{"formula": "H interstitial near the Si(001) interface with Si2N2O", "case": "d = 4.5 Å from interface 2 into a-Si2N2O, bonding: 1 N (q = +1), 2 Si (q = -1)", "xc": "HSE", "remark": "one site in one model; its depth differs with its charge", "net spin moment (charge state +1) [μB]": 0.00, "length of the H atom's shortest bond, to N (charge state +1) [Å]": 1.011, "intrinsic atomic orbital (IAO) charge of the H atom (charge state +1) [e]": 0.32}
{"formula": "the 180° domain wall on (21-30) in wurtzite ZnSe", "case": "an IDB* with a kink every 2½ cells, whose step moves those kinks", "xc": "HSE06 on r²SCAN+rVV10 geometries", "remark": "not checked against measurements; small changes of the gap are unreliable", "theoretical band gap (of a single domain, on the supercell's k-mesh) [eV]": 2.38, "theoretical band gap (with the walls, on the supercell's k-mesh) [eV]": 2.42, "valence band edge relative to a single domain's [eV]": -0.01, "conduction band edge relative to a single domain's [eV]": 0.03}
{"formula": "vacancy-compensated Al-doped Pca2₁ HfO2, Al on 6.25% of cation sites and vacancies on 1.56% of O sites", "case": "σ = 0, one Hf30Al2O63 SQS supercell, coherent polarization reversal with polar/spacer layer exchange", "xc": "r²SCAN+rVV10", "mean travel of the anions relative to the cations [Å]": 0.481, "effective charge of an anion over its travel [e]": -1.94}
{"formula": "wurtzite GaN", "case": "H interstitial defect, charge -1, atom: N with 4 Ga at 1.91 to 1.97 Å, 2.4 Å from the defect", "xc": "r²SCAN", "Bader charge of N (ground state) [e]": -1.61, "change in the Bader charge of N (from the perfect crystal) [e]": 0.00}
{"formula": "amorphous SiO2 with 4.1 OH/nm²", "case": "cell's unreacted O-H bonds (3, held in place) around the step O-H* + O-Hf(NEtMe)3* → (O)2Hf(NEtMe)2* + HNEtMe (earlier: Hf(NEtMe)4 binds at O-H and loses NEtMe as HNEtMe), A_cell = 1.5 nm²", "xc": "PBEsol Born charges", "remark": "not checked against measurements; one small patch, and a learned potential made the glass; rough, from few k-points", "summed infrared intensity of their stretches (before the step, field normal to the surface) [km/mol]": 57}
{"formula": "beta-Ga2O3", "sg": "C2/m", "case": "substitutional Fe impurity at the Ga site, octahedral Ga site, charge +2, 3 unpaired electrons, no free-carrier scattering, 1e20 defects/cm³", "xc": "HSE06 (partly with r²SCAN force constants) + T-matrix and Boltzmann transport", "remark": "the same calculation in r2SCAN missed its lab check on dopants that give free carriers; the defect's scattering is probably a little low; leaves out scattering by the defect's spin or reorientation; the change in the bonds probably reaches beyond the atoms calculated; the longest shear waves are probably too slow", "mean phonon-defect scattering rate from the force-constant change alone (1 THz) [ns⁻¹]": 0.55}
{"formula": "isolated slab with 6 metal-atom layers built from bulk P21/c HfO2 in the (001) orientation", "case": "2 substitutional (NH)_O per 26 Å² of each surface", "xc": "HSE06 on r²SCAN+rVV10 geometries", "remark": "this method missed its lab check; sensitive to the arrangement of H; the k-mesh can miss a band edge", "ionisation energy (from the bulk band edge, mean of both faces) [eV]": 6.46}
{"formula": "non-crystalline InGaZnO4 formed by cooling at 270 kelvin per picosecond", "case": "Ga atom (bonded to 4 O; 3.00 Å from the defect) at interstitial H (charge -1; as H on metal; nearest metals Zn at 1.6 Å, In at 2.1 Å, Ga at 2.3 Å, Ga at 2.9 Å and Ga at 3.0 Å)", "xc": "HSE06 on r²SCAN geometries", "remark": "such values missed their lab check; a learned potential made the glass; usually not the lowest form at this charge", "quadrupole coupling C_Q of ⁷¹Ga [MHz]": -22.2}